{"compound": "Pb2SnS4", "space_group": "Ama2", "method": "PET-MAD-S 1.6 (machine-learned potential)", "Voigt–Reuss–Hill shear modulus [GPa]": 10.39, "VRH-averaged elastic modulus E [GPa]": 27.94, "Poisson's ratio (Hill)": 0.345, "speed of sound (longitudinal, polycrystalline) [km s⁻¹]": 2.745, "S-wave velocity of the polycrystalline material [km s⁻¹]": 1.336, "Debye temperature (elastic) [K]": 149.1}
{"compound": "PbSiAs2", "space_group": "R3m, no. 160", "method": "DFT-PBEsol", "formation energy from the elements [eV atom⁻¹]": 0.27}
{"compound": "Zn8S7Se", "space_group": "Pm", "method": "HSE06@PBE", "theoretical E_gap [eV]": 2.86}
{"compound": "YLaTe6", "system": "2D form, biaxial in-plane strain ε = +3%", "method": "rSCAN", "remark": "doubtful", "DOS within ~0.2 eV of E_F [states/eV per atom]": 0.263}
{"compound": "AgIn2Sr", "space_group": "P4/mmm, no. 123", "system": "+3% strain along the [100] axis, no transverse cell relaxation", "method": "PET-OMat-S (machine-learned potential)", "lowest optical phonon frequency at Γ (imaginary shown as negative) [cm⁻¹]": 59.32}
{"compound": "Fe4C", "space_group": "Pm-3m", "system": "no spin", "method": "DFT (LDA)", "remark": "doubtful", "lattice parameter a [Å]": 3.602, "density ρ [g cm⁻³]": 8.364, "mean nearest-neighbor separation [Å]": 1.950}
{"compound": "SnHfS2Se2", "space_group": "P3m1, no. 156", "system": "-1.5% biaxial strain parallel to (0001)", "method": "GW (G0W0 from PBE)", "theoretical E_gap [eV]": 1.06}
{"compound": "alpha-Ge", "method": "BLYP", "DOS within ~0.2 eV of E_F [states/eV per atom]": 0.056}